First-principles data

LiBF$_4$ (space group No. 141), compare: structure by PBEsol against the same structure => PBEsol energy above the lower-energy polymorph reported for this attempt 38 meV atom⁻¹